Task: estimate the PBEsol on r²SCAN geometries result for Mn dissolved in dititanium nitride (Ti2N) (P4_2/mnm) (rich limits set by the pure elements or spontaneous vacancies, ignoring other compounds) (remark: not checked against measurements).
Answer: equilibrium interstitial diffusion activation energy Q in the Ti-rich limit, measured from its lowest-energy site 2.13 eV and equilibrium interstitial diffusion activation energy Q in the N-rich limit, measured from its lowest-energy site 4.34 eV

Q: What does r2SCAN meta-GGA give for dissolved Ni in Zr (P63/mmc) (remark: this method missed its lab check)?
A: The equilibrium interstitial diffusion activation energy Q, measured from its lowest-energy site is 0.29 eV.

Q: What does RPBE on r²SCAN geometries give for Cu dissolved in titanium nitride (TiN) (Fm-3m) (rich limits set by the pure elements or spontaneous vacancies, ignoring other compounds) (remark: not checked against measurements)?
A: The equilibrium interstitial diffusion activation energy Q in the Ti-rich limit, measured from its lowest-energy site is 5.10 eV and the equilibrium interstitial diffusion activation energy Q in the N-rich limit, measured from its lowest-energy site is 6.86 eV.

Q: What does PBEsol on r²SCAN geometries give for Mo dissolved in niobium nitride (NbN) (P-6m2) (rich limits set by the pure elements or spontaneous vacancies, ignoring other compounds) (remark: not checked against measurements)?
A: The equilibrium interstitial diffusion activation energy Q in the Nb-rich limit, measured from its lowest-energy site is 12.25 eV and the equilibrium interstitial diffusion activation energy Q in the N-rich limit, measured from its lowest-energy site is 14.91 eV.

Q: What does optB86b-vdW on r²SCAN geometries give for Sn dissolved in ditantalum nitride (Ta2N) (P-31m) (rich limits set by the pure elements or spontaneous vacancies, ignoring other compounds) (remark: not checked against measurements)?
A: The equilibrium interstitial diffusion activation energy Q in the Ta-rich limit, measured from its lowest-energy site is 6.55 eV and the equilibrium interstitial diffusion activation energy Q in the N-rich limit, measured from its lowest-energy site is 8.10 eV.

Q: What does RPBE on r²SCAN geometries give for dissolved W in Mo2C (Pbcn) (rich limits set by the pure elements or spontaneous vacancies, ignoring other compounds) (remark: not checked against measurements; this route is in doubt)?
A: The equilibrium interstitial diffusion activation energy Q in the Mo-rich limit, measured from its lowest-energy site is 6.78 eV and the equilibrium interstitial diffusion activation energy Q in the C-rich limit, measured from its lowest-energy site is 7.06 eV.